{"compound": "Bi(HSeO3)(SeO3)", "space_group": "Cc", "system": "holes", "method": "r2SCAN + spin-orbit coupling", "highest power factor over relaxation time (300 K) [×10¹⁰ W/(m K² s)]": 10, "highest power factor over relaxation time (600 K) [×10¹⁰ W/(m K² s)]": 12, "highest power factor over relaxation time (900 K) [×10¹⁰ W/(m K² s)]": 13}
{"compound": "KC3O4N3", "space_group": "C2/m, monoclinic", "system": "valence-band holes", "method": "HSE06 + spin-orbit coupling", "highest power factor over relaxation time (300 K) [×10¹⁰ W/(m K² s)]": 4.4, "highest power factor over relaxation time (600 K) [×10¹⁰ W/(m K² s)]": 11, "highest power factor over relaxation time (900 K) [×10¹⁰ W/(m K² s)]": 16}
{"compound": "SrGa2Se4", "space_group": "Cccm, orthorhombic", "system": "negative charge carriers (e⁻)", "method": "r2SCAN + spin-orbit coupling", "highest power factor over relaxation time (300 K) [×10¹⁰ W/(m K² s)]": 3.9, "highest power factor over relaxation time (600 K) [×10¹⁰ W/(m K² s)]": 12, "highest power factor over relaxation time (900 K) [×10¹⁰ W/(m K² s)]": 23}
{"compound": "CuInGeSe4", "space_group": "I-4, tetragonal", "system": "valence-band holes", "method": "r2SCAN + spin-orbit coupling", "remark": "The undoped crystal's own electrons and holes change the coefficient by 10 μV/K or more up to 10¹⁸ per cm³ at 900 K, and the second set's often at heavier doping and lower temperature too. Those values hang on the gap, and on giving electrons and holes the same relaxation time. r2SCAN usually makes a gap too narrow. HSE06 gives these bands a gap of 1.64 eV", "highest power factor over relaxation time (300 K) [×10¹⁰ W/(m K² s)]": 17, "highest power factor over relaxation time (600 K) [×10¹⁰ W/(m K² s)]": 41, "highest power factor over relaxation time (900 K) [×10¹⁰ W/(m K² s)]": 52}
{"compound": "ZrOTe", "space_group": "P4/nmm, tetragonal", "system": "negative charge carriers (e⁻)", "method": "r2SCAN + spin-orbit coupling", "remark": "The undoped crystal's own electrons and holes change the coefficient by 10 μV/K or more up to 10¹⁸ per cm³ at 600 K and up to 10²⁰ at 900 K, and the second set's often at heavier doping and lower temperature too. Those values, of which some even have their sign reversed, hang on the gap, and on giving electrons and holes the same relaxation time. r2SCAN usually makes a gap too narrow. HSE06 gives these bands a gap of 1.03 eV", "highest power factor over relaxation time (300 K) [×10¹⁰ W/(m K² s)]": 19, "highest power factor over relaxation time (600 K) [×10¹⁰ W/(m K² s)]": 48, "highest power factor over relaxation time (900 K) [×10¹⁰ W/(m K² s)]": 70}
{"compound": "benitoite-type BaSi4O9", "system": "valence-band holes", "method": "HSE06 + spin-orbit coupling", "highest power factor over relaxation time (300 K) [×10¹⁰ W/(m K² s)]": 13, "highest power factor over relaxation time (600 K) [×10¹⁰ W/(m K² s)]": 29, "highest power factor over relaxation time (900 K) [×10¹⁰ W/(m K² s)]": 38}
{"compound": "Mg2TiGeN4", "space_group": "Pmn2_1, orthorhombic", "system": "negative charge carriers (e⁻)", "method": "r2SCAN + spin-orbit coupling", "highest power factor over relaxation time (300 K) [×10¹⁰ W/(m K² s)]": 5.5, "highest power factor over relaxation time (600 K) [×10¹⁰ W/(m K² s)]": 14, "highest power factor over relaxation time (900 K) [×10¹⁰ W/(m K² s)]": 24}
{"compound": "cobaltite (CoAsS)", "system": "negative charge carriers (e⁻)", "method": "r2SCAN + spin-orbit coupling", "remark": "The undoped crystal's own electrons and holes change the coefficient by 10 μV/K or more up to 10¹⁹ per cm³ at 900 K, and the second set's often at heavier doping and lower temperature too. Those values hang on the gap, and on giving electrons and holes the same relaxation time. r2SCAN usually makes a gap too narrow. HSE06 gives these bands a gap of 1.73 eV", "highest power factor over relaxation time (300 K) [×10¹⁰ W/(m K² s)]": 25, "highest power factor over relaxation time (600 K) [×10¹⁰ W/(m K² s)]": 63, "highest power factor over relaxation time (900 K) [×10¹⁰ W/(m K² s)]": 92}
{"compound": "AuAlTe2", "space_group": "Pccm, orthorhombic", "system": "valence-band holes", "method": "HSE06 + spin-orbit coupling", "highest power factor over relaxation time (300 K) [×10¹⁰ W/(m K² s)]": 6.5, "highest power factor over relaxation time (600 K) [×10¹⁰ W/(m K² s)]": 18, "highest power factor over relaxation time (900 K) [×10¹⁰ W/(m K² s)]": 31}
{"compound": "chalcopyrite BeGeP2", "system": "negative charge carriers (e⁻)", "method": "HSE06 + spin-orbit coupling", "highest power factor over relaxation time (300 K) [×10¹⁰ W/(m K² s)]": 8.5, "highest power factor over relaxation time (600 K) [×10¹⁰ W/(m K² s)]": 32, "highest power factor over relaxation time (900 K) [×10¹⁰ W/(m K² s)]": 66}
{"compound": "SrGe3S4", "space_group": "Pm, monoclinic", "system": "negative charge carriers (e⁻)", "method": "r2SCAN + spin-orbit coupling", "remark": "The undoped crystal's own electrons and holes change the coefficient by 10 μV/K or more up to 10¹⁸ per cm³ at 900 K, and the second set's often at heavier doping and lower temperature too. Those values hang on the gap, and on giving electrons and holes the same relaxation time. r2SCAN usually makes a gap too narrow. HSE06 gives these bands a gap of 1.19 eV", "highest power factor over relaxation time (300 K) [×10¹⁰ W/(m K² s)]": 5.0, "highest power factor over relaxation time (600 K) [×10¹⁰ W/(m K² s)]": 9.8, "highest power factor over relaxation time (900 K) [×10¹⁰ W/(m K² s)]": 14}
{"compound": "AgHg2InS4", "space_group": "Cm, monoclinic", "system": "negative charge carriers (e⁻)", "method": "r2SCAN + spin-orbit coupling", "remark": "The undoped crystal's own electrons and holes change the coefficient by 10 μV/K or more up to 10¹⁸ per cm³ at 300 K, up to 10¹⁹ at 600 K and up to 10¹⁹ at 900 K, and the second set's often at heavier doping and lower temperature too. Those values hang on the gap, and on giving electrons and holes the same relaxation time. r2SCAN usually makes a gap too narrow. HSE06 gives these bands a gap of 0.68 eV", "highest power factor over relaxation time (300 K) [×10¹⁰ W/(m K² s)]": 0.82, "highest power factor over relaxation time (600 K) [×10¹⁰ W/(m K² s)]": 2.6, "highest power factor over relaxation time (900 K) [×10¹⁰ W/(m K² s)]": 5.2}